Computed values

dissociation of adsorbed CH₂N into adsorbed HCN and H on Ru(101̄1) by RPBE//rev-vdW-DF2 (remark: not checked against measurements) -> energy of reaction with all species adsorbed separately -0.14 eV
Si_Ga with added H near the a-HfO₂/a-InGaZnO₄ interface, z = 2.8 Å into amorphous InGaZnO₄, with z = 0 at interface 1 by HSE06 hybrid DFT (remark: one site in one model) -> total spin magnetization in charge state +2 0.00 μB
InGaZnO₄ (indium gallium zinc oxide) in P2/m, Al-N pair (Al_Zn–N_O), Ga and Zn ordered in rows, charge +1, spin 1/2, on the O site with 2 Ga and 2 Zn at a mean 2.03 Å, about Cs symmetry, nucleus: N with 1 Al at 1.91 Å and 2 Ga at 1.96 to 1.97 Å, part of the defect and with the most spin by HSE06 hybrid DFT -> isotropic ¹⁴N hfcc 30.8 MHz, ¹⁴N anisotropic hyperfine constant b (A∥ = a + 2b) 39.4 MHz, ¹⁴N nuclear quadrupole coupling constant 4.50 MHz, quadrupolar asymmetry parameter η_Q 0.27, spin density integrated over the atom's Voronoi cell 0.844 electrons, integrated s spin density inside the atomic PAW sphere 0.022 electrons
W₂C (tungsten hemicarbide) in P3̄1m, Si diffusion by exchange with a vacancy, substitutional on the W site, paired with V_W by optB86b-vdW on r²SCAN geometries (remark: the same calculation in r2SCAN missed its lab check) -> E_a for diffusion at constant c_v 1.78 eV
adsorption of WF₆ on Ta-terminated θ-TaN(0001) (bare), coverage 1.12 per nm², reacted: split into WF4 (on Ta) and 2 × F (on Ta), 2 W-F bonds opened by vdW-DF2 (remark: the same calculation in r2SCAN+rVV10 missed its lab check; the surface is metastable, as it has a lower form; other products may be lower) -> energy of reactive adsorption from the gas phase, negative for exothermic adsorption -5.69 eV
interfacial Mn in the Ir(111)/Si₃N₄(0001) coincidence interface (beta polymorph of Si₃N₄), 1 solute per 1.60 nm², 25:3 surface unit cell match, twist angle 30°, Si₃N₄ strain 3.2% and 3.2% by r2SCAN meta-GGA (remark: not checked against measurements; an idealized interface, with no sites tried inside the Si3N4; includes a transfer of charge that parted faces wouldn't have) -> surface segregation energy, substitutional solute in bulk Ir to the Si₃N₄ fracture surface, negative if bound 0.05 eV
gas-phase reaction BCl2(StBu) → BCl2 + StBu by PBE0-D3(BJ) (remark: not checked against measurements) -> bond dissociation energy at 298 K (as an enthalpy) 420.2 kJ/mol, reaction entropy change at 298 K, 1 bar 186 J/(mol K)
clean (110) surface of molybdenum, reaction AlEt3 → C6H14Al* + H* (by C-H scission; AlEt3 = triethylaluminium) at a full inhibitor layer of aniline (bound by aniline → C6H6N* + ½ H2; 2.6 per nm²), 1.54 nm² surface unit cell, gas-phase pressure of 10 Pa by transition-state theory on r²SCAN+rVV10 (remark: not checked against measurements; assumes that the H is carried off; other bonds change too; with estimated vibrations) -> common logarithm of the net per-site reaction rate in s⁻¹ at 150 °C, competition from other reactions ignored -14.5, common logarithm of the net per-site reaction rate in s⁻¹ at 250 °C, competition from other reactions ignored -12.3, common logarithm of the net per-site reaction rate in s⁻¹ at 350 °C, competition from other reactions ignored -10.7
CdTe (cadmium(II) telluride) in F4̄3m, (111) coherent twin boundary, twin of rotation type, equibiaxial in-plane tensile strain of 2% by r2SCAN meta-GGA (remark: not checked against measurements) -> planar fault energy 5.7 mJ/m²
a free-standing (011) film of 8 cation layers cut from monoclinic (P21/c) Hf0.5Zr0.5O2, Hf and Zr in alternate planes, 2×1 cell, bare by r²SCAN+rVV10 (remark: not checked against measurements) -> surface stress σ_s parallel to the 10.21 Å side of the cell (+ tensile, − compressive) -1.53 N/m, diagonal component of the surface stress tensor perpendicular to the 10.21 Å lattice vector (tension taken as positive) 2.06 N/m, absolute off-diagonal component of the surface stress tensor, with one axis along the 10.21 Å cell edge 0.28 N/m
Br adsorbed on clean NiAl(110), coverage 17.3 nm⁻², 0.92 nm² slab cell by rev-vdW-DF2//r²SCAN+rVV10 (remark: a rebuilt layer, which a real surface needn't reach; r2SCAN+rVV10 missed its lab check on level shifts) -> electron work function 5.34 eV, change in surface work function compared with the surface before modification 0.45 eV
adlayer of N(CH₃)₂ on Al-terminated γ-TiAl(110), slab cell with a surface area of 1.37 nm² by rev-vdW-DF2 -> work function at a coverage of 0.7 per nm² 3.93 eV, mean Bader partial charge summed over each adsorbate, at 0.7 adsorbates per square nanometer -0.94 e, work function at a coverage of 1.5 per nm² 3.66 eV, mean Bader partial charge summed over each adsorbate, at 1.5 adsorbates per square nanometer -0.95 e, work function at a coverage of 2.2 per nm² 3.44 eV, mean Bader partial charge summed over each adsorbate, at 2.2 adsorbates per square nanometer -0.95 e
wurtzite GaN in P63mc, Ge on N's site, charge 0, spin 1/2, about C1 symmetry, nucleus: Ge with 4 Ga at 2.24 to 2.33 Å, part of the defect and with the most spin by DD-PBE0 on HSE06 geometries -> C_Q(⁷³Ge) -121 MHz, spin density integrated over the atom's Voronoi cell 0.390 electrons
surface reaction MoO(NH)Cl(ads) → MoO(HCl)N(ads) on Mo/N-terminated β-Mo₂N(001) by RPBE//rev-vdW-DF2 -> forward activation barrier from the adsorbed reactant 2.47 eV
amorphous Si3N4 with 4.3 NH2 and 4.3 NH per nm², reaction NH2* + OctPO3H2 → C8H18O3P* + NH3 (OctPO3H2 = octylphosphonic acid), 2.33 nm² cell, gas at 10 Pa by transition-state theory on HSE06-D3(BJ)//r²SCAN+rVV10 (remark: r2SCAN+rVV10 missed its lab check on sticking probabilities; its edge-sharing tetrahedra may be unusually reactive; one patch of a glass that a learned potential made; other bonds change too; the slab has a lower form; with estimated vibrations) -> common logarithm of the net per-site reaction rate in s⁻¹ at 150 °C, competition from other reactions ignored 3.8, common logarithm of the net per-site reaction rate in s⁻¹ at 250 °C, competition from other reactions ignored 4.2, common logarithm of the net per-site reaction rate in s⁻¹ at 350 °C, competition from other reactions ignored 4.2, common logarithm of the net per-site reaction rate in s⁻¹ at 450 °C, competition from other reactions ignored 4.0
hexagonal MoSi₂(101̄1) surface (Si-terminated) containing one Al-on-Mo point defect at a depth of 4.6 Å by r²SCAN+rVV10 on rescaled rev-vdW-DF2 geometries (remark: the same calculation in rev-vdW-DF2 missed its lab check on pure metals) -> substitution energy of Al for Mo relative to bulk Al and bulk Mo 3.10 eV
molybdenite (molybdenum(IV) sulfide) in P6₃/mmc, sulfur divacancy (Va_S–Va_S), 2H polytype, at the measured lattice, charge 0, atom: Mo with 4 S at 2.39 Å and 2 Mo at 2.85 Å, 2.3 Å from the defect by r²SCAN ΔSCF (remark: such values missed their lab check, which had only other elements) -> Mo 3d core-level binding energy shift from the defect-free crystal -0.15 eV, initial-state component of the molybdenum 3d XPS chemical shift, referenced to the defect-free host -0.03 eV, final-state contribution to the Mo 3d core-level shift relative to the perfect crystal -0.12 eV
SiO₂/Si(001), Si dangling bond (backed by three Si, a model of the Pb1 centre) near the interface, 0.6 Å into the Si from interface 2, total charge 0, reaction: Si• + H2 → Si-H + H by LC-ωPBE (remark: one path at one site in one model; the products have a lower arrangement; the same calculation in HSE06 missed its lab check) -> final-state energy, E_FS, with the bare neutral dangling bond and H₂ in the gas phase as the energy zero 1.04 eV
low-density SiO₂ glass, one HCl molecule, saddle-point configuration at one amorphous cell's Si10O10 ring bottleneck, nearest atom 2.72 Å from the center in the gas-free matrix, minimum penetrant–matrix distance H–O 2.35 Å by r²SCAN+rVV10 (remark: the glass is a bond-switching model) -> highest harmonic frequency of the guest (host atoms fixed) 2920 cm^-1, 2nd highest harmonic frequency from the guest-only partial Hessian 330 cm^-1, 3rd largest harmonic wavenumber of the guest species with the host immobilized 150 cm^-1, 4th highest harmonic vibrational wavenumber of the guest in the rigid glass 140 cm^-1, 5th highest harmonic vibrational wavenumber of the guest in the rigid glass 90 cm^-1
Σ5 (001) twist grain boundary in rock-salt MgO by r2SCAN meta-GGA -> shortest Mg–Mg interatomic distance 2.76 Å, smallest Mg-O interatomic separation 1.91 Å, shortest O–O interatomic distance 2.77 Å
wurtzite AlN with Zn on 12.5% of the cation sites and Si on 12.5% of the cation sites, stress-free, one quasi-random Al36Zn6Si6N48 cell, single domain by r²SCAN+rVV10 (remark: not checked against measurements) -> elastic stiffness C11 389 GPa, elastic stiffness C12 138 GPa, elastic stiffness C13 107 GPa, elastic stiffness C33 383 GPa, elastic stiffness C44 112 GPa
atomic N on the bare (1̄11) surface of monoclinic HfO₂, areal density of adsorbates: 0.76 nm⁻² by r²SCAN+rVV10 (remark: a bond of the surface opens) -> q_ads (Bader, net) -0.56 e, adsorption-induced change in vacuum level, ΔE_vac 0.21 eV, absolute Hirshfeld spin moment of the adsorbate 0.51 μB
C_i near the SiO₂/4H-SiC(112̄0) interface, 0.9 Å into the 4H-SiC from interface 1, bonded to 1 C + 2 Si at charge +2, bonded to 1 C + 3 Si at charge -2 by HSE06 hybrid DFT (remark: one site in one model; one charge is only metastable; a lower state of another sort isn't counted; the defect moves or rebonds away from this site; not converged with the cell's size; this method missed its lab check; includes rebonding) -> configuration coordinate displacement ΔQ for the 0/-2 transition 11.4 amu^½ Å
an extra Zn atom in amorphous SiO2 with one OH group to six Si, charge 0, mean over cells by DD-PBE0 on r²SCAN geometries (remark: not checked against measurements; the glass is a bond-switching model; a lower path may be missing) -> E_m (10 Å, from lowest-energy site) 2.59 eV
Ir in Fm-3m, free-standing 1.36 nm thick (110) film, 10 atomic layers, 300 K, current along [001] by r2SCAN meta-GGA (remark: not checked against measurements) -> ballistic Landauer conductance per unit width at μ − E_F = -0.2 eV 18.8 G₀/nm, ballistic Landauer conductance per unit width at μ − E_F = -0.1 eV 19.5 G₀/nm, ballistic Landauer conductance per unit width at μ − E_F = +0.1 eV 20.7 G₀/nm, ballistic Landauer conductance per unit width at μ − E_F = +0.2 eV 21.6 G₀/nm
one Pd atom on free-standing monolayer h-BN with a divacancy, at the transition state for passing through by r²SCAN+rVV10 -> atom-to-midplane distance of the sheet 0.00 Å, q_Bader(Pd) 0.15 e, m_Hirshfeld(Pd) 0.62 μB, N↑ − N↓ 2 μB, closest Pd–N distance 2.02 Å, closest Pd–B distance 2.05 Å
C (carbon) in Fd3̄m, C primary knock-on atom (PKA), PKA coordinated by 4 C, 184-atom supercell, 0 K, recoil direction [0.69 1 -0.38], 54° from the direction to a bonded neighbor, impact parameter 0.8 Å with the C atom 4.3 Å ahead, single trajectory, PKA energy 46.9 eV by r²SCAN molecular dynamics -> displacement of the primary knock-on atom from its lattice site at 24.5 fs 3.42 Å, displacement of the primary knock-on atom from its lattice site at 37.18 fs 3.79 Å, displacement of the primary knock-on atom from its lattice site at 54.44 fs 4.01 Å, displacement of the primary knock-on atom from its lattice site at 81.93 fs 3.66 Å, displacement of the primary knock-on atom from its lattice site at 122.04 fs 3.95 Å, displacement of the primary knock-on atom from its lattice site at 181.55 fs 3.73 Å
AlN (aluminium nitride) in P6₃mc, periodically ordered alloy containing 1 Ca_Al per 8 Al lattice sites, wurtzite structure, neutral Al7CaN8 cell of symmetry Cm, in shear on (10-10) along [-12-10], other stresses relaxed by HSE06 on r²SCAN geometries (remark: the cell distorts with no load, and only one orientation of that was followed; on a coarse k-mesh that may miss the band edges) -> energy gap E_g at the strain where the r2SCAN stress is largest (top of the filled states to bottom of the empty states, vanishing if the solute adds free electrons or holes) 1.28 eV
the gas-phase dissociative electron attachment e⁻ + Mo(CO)2(NO) → Mo(CO)(NO)⁻ + CO by B2GP-PLYP-D3(BJ)//ωB97X-D3(BJ) (remark: not checked against measurements; spin-contaminated) -> thermochemical threshold at 0 K -0.05 eV
the gas-phase dissociation Ir(Me-amd)(cod) → Ir(cod) + Me-amd, Me-amd: N,N'-dimethylacetamidinato, cod: 1,5-cyclooctadiene by B2GP-PLYP-D3(BJ)//ωB97X-D3(BJ) (remark: not checked against measurements) -> bond strength (BDE, 0 K) 5.09 eV
polar orthorhombic (Pca21) Hf₀.₅Zr₀.₅O₂ with Mg on 3.12% of the cation sites and compensating vacancies on 1.56% of the O sites, Zr₁₆Hf₁₅MgO₆₃ SQS (one configuration), (001) film, in-plane strain 0% biaxial, single domain, long axis labelled 1, polarization axis labelled 3 with its sense taken from the fluorite parent by r²SCAN+rVV10 (remark: not checked against measurements) -> elastic stiffness C44 86 GPa, elastic stiffness C55 85 GPa, elastic stiffness C66 122 GPa
Co(tmeda)Cl₂ + AlI₃ → Co(tmeda)Cl + AlClI₃ with each species adsorbed on Al/Co-terminated CoAl(110), tmeda: tetramethylethylenediamine by optB88-vdW//rev-vdW-DF2 (remark: the same calculation in rev-vdW-DF2 missed its lab check; an adsorbate has partly split; only an estimate, as no saddle converged; further bonds break past the saddle) -> ΔE‡ from the separately adsorbed reactants 0.13 eV